{"compound": "Ru", "space_group": "P6₃/mmc, #194", "system": "(0001) cleavage through a layer of substitutional Pb on Ru sites, 1 Pb per 4 primitive in-plane unit cells (planar density 3.95 × 10¹⁴ cm⁻²), electrically neutral cell, fracture plane between layers initially 2.13 Å apart", "method": "r2SCAN meta-GGA", "remark": "this method missed its lab check; r2SCAN probably overstates the clean faces' magnetism", "change in the relaxed work of separation per Pb atom (its segregation energy from the crystal to the new surface, negative if it embrittles) [eV]": -3.58, "relative change in the relaxed work of separation (from the pure crystal's) [%]": -39.5}